Calculated properties

When Sc3In (P63/mmc) is measured, the saturation moment per atom is 0.0413 μB. We ran B3LYP on hexagonal Sc3In [P63/mmc] and found that its magnetization M is 0.4 μB/atom.

We ran r2SCAN+D4 on SrMn2As2 [P-3m1] (remark: in its own antiferromagnetic order) and found that its magnetization M is 0.0 μB/atom.